According to GGA-PBEsol, a (110)-oriented Cs2KRhF6 surface in Fm-3m (12.7 Å film) has a specific surface energy of 0.35 J/m^2.
At the BEEF-vdW level, IrCo4Ni in C2 shows a N(E) within ~0.4 eV of EF of 1.261 states/eV per atom, a spin polarisation of the electronic states near the Fermi level of -36.83 % and a highest spin moment of any atom of 1.730 μB.